DFT results

formula; space group; system; functional; remark; ³³S HFC tensor principal component (smallest in magnitude) [MHz]; intermediate-magnitude principal value of the ³³S hyperfine tensor [MHz]; largest-magnitude principal component of A(³³S) [MHz]
C; Fd-3m; substitutional N complexed with substitutional S (N_C–S_C), charge 0, spin 1/2, about Cs symmetry, nucleus: S with 3 C at 1.67 to 1.77 Å, part of the defect and with the most spin; DFT-HSE06; "this charge is never the stable one; the isotropic part lacks core polarization"; -14.2; -19.9; 49.9
zinc-blende GaP; F-43m; O on P's site next to S on P's site, charge +1, spin 1/2, about Cs symmetry, nucleus: S with 4 Ga at 2.42 to 2.46 Å, part of the defect, 2.46 Å from the atom with the most spin; DFT-HSE06; "this charge is never the stable one; the isotropic part lacks core polarization"; 22.2; 22.7; 34.9
monoclinic HfO2; -; S-for-O substitution complexed with a H interstitial (S_O–H_i), charge 0, spin 1/2, on the O site with 3 Hf at a mean 2.08 Å, about C1 symmetry, nucleus: S with 1 H at 1.84 Å and 3 Hf at 2.39 to 2.57 Å, part of the defect, 1.84 Å from the atom with the most spin; DFT-HSE06; "this charge is never the stable one; the isotropic part lacks core polarization"; -12.6; -13.6; 86.3
AlN; -; Ge-for-Al substitution complexed with a S-for-N substitution (Ge_Al–S_N), charge -1, spin 1/2, about Cs symmetry, nucleus: S with 3 Al at 2.18 to 2.20 Å and 1 Ge at 2.52 Å, part of the defect, 2.52 Å from the atom with the most spin; DFT-HSE06; the isotropic part lacks core polarization; 82.9; 83.2; 100